Q: What does r2SCAN meta-GGA give for orthorhombic GaOI (Pca21)?
A: The r2SCAN mean in-plane electron effective mass me* is 0.33 m_e.

Task: estimate the r2SCAN meta-GGA result for SnGeI4 (P2/m).
Answer: r2SCAN mean in-plane electron effective mass me* 0.26 m_e

Q: What does r2SCAN meta-GGA give for monoclinic NaSbI4 (C2/m)?
A: The r2SCAN mean in-plane electron effective mass me* is 0.32 m_e.

Q: What does r2SCAN meta-GGA give for HgZnI4 (P21/m)?
A: The r2SCAN mean in-plane electron effective mass me* is 0.27 m_e.